Compound & Symmetry & Functional & Mean longitudinal polar phonon [meV] \\
\hline
monoclinic Ba2P7Br & P21/m & r2SCAN+rVV10 and r2SCAN & 17 \\
pyrochlore calcium pyrotantalate & - & r2SCAN meta-GGA & 77 \\
Sr2BiInS5 & Cmc21 & r2SCAN+rVV10 and r2SCAN & 29 \\
hexagonal Ba5Re3O15Br & P63cm & r2SCAN meta-GGA & 38 \\
orthorhombic Ag2GeSe2S & Cmc21 & r2SCAN+rVV10 and r2SCAN & 23 \\
tetragonal indium(III) sulfide & I41md & r2SCAN+rVV10 and r2SCAN & 28 \\
trigonal magnesium zinc sulfide MgZnS2 & P3m1 & r2SCAN meta-GGA & 46 \\
Ca3SeS2 & P-3m1 & r2SCAN meta-GGA & 40 \\
Lu3AlO6 & R-3 & r2SCAN meta-GGA & 77 \\
hexagonal barium calcium sulfide BaCa3S4 & P63/mmc & r2SCAN+rVV10 and r2SCAN & 41 \\
Ba3Sr4O7 & Immm & r2SCAN meta-GGA & 50 \\
triclinic barium phosphide BaP8 & P-1 & r2SCAN meta-GGA & 16 \\
monoclinic BaBiO2F & P21/m & r2SCAN meta-GGA & 47 \\
BiCuOSe & P4/nmm & r2SCAN meta-GGA & 28 \\
tetragonal silver gallium tin telluride AgGaSnTe4 & I-4 & r2SCAN+rVV10 and r2SCAN & 18 \\
orthorhombic Mg4Se3S & Pmn21 & r2SCAN+rVV10 and r2SCAN & 45 \\
Ca6AlN5 & P63/mcm & r2SCAN meta-GGA & 56 \\
La4N2Te3 & Pnma & r2SCAN+rVV10 and r2SCAN & 31 \\
spinel magnesium scandium sulfide & - & r2SCAN meta-GGA & 47 \\
stannite-type silver zinc tin sulfide & - & r2SCAN meta-GGA & 34 \\
tetragonal yttrium palladium oxide Y2Pd2O5 & P42/m & r2SCAN meta-GGA & 45 \\
wurtzite CdTe & P63mc & r2SCAN+rVV10 and r2SCAN & 21 \\
cubic titanium manganese cobalt germanide TiMnCoGe & F-43m & r2SCAN meta-GGA & 45 \\
Sr2ScAsO6 & Fm-3m & r2SCAN meta-GGA & 73 \\